Computed values

Ca$_2$Ir$_4$Ga$_3$Sn (P-4m2) by r2SCAN meta-GGA → bare conduction-electron plasma energy E$_p$ 4.14 eV, lowest unscreened intraband plasma energy over electric-field directions 2.90 eV, first (lowest) plasmon energy 13.43 eV, localised surface plasmon Q factor (−ε$_1$/ε$_2$) for 633 nm light 0.16, solar-weighted absorptance of an optically thick sample 39 %, light transmittance τ$_v$ of a 10 nm layer 22 %